First-principles data

Ru(0001) with a quarter monolayer of atomic oxygen adsorbed at hcp hollows in a (2×2) arrangement, Cl atom (bonded to Ga, and to Ru of the surface) of intact adsorbed GaCl3, coverage 0.99 per nm² / r2SCAN+rVV10 (remark: at best metastable, as a reacted form is lower) / d_Cl-Ga: 2.29 Å / Cl(adsorbate)-Ru(surface) bond distance: 2.48 Å / vertical offset Δz from the highest non-H atom of the pre-adsorption surface: 1.3 Å